Calculated properties

compound & symmetry & system & functional & remark & energy relative to the P3m1 ordering with 0% unlike pairs [meV/atom] \\
\hline
WMo2S2Se2Te2 & P3m1 & P3m1 order with 4% unlike pairs & r²SCAN & doubtful: it includes the strain energy of another functional's geometry & -1.226 \\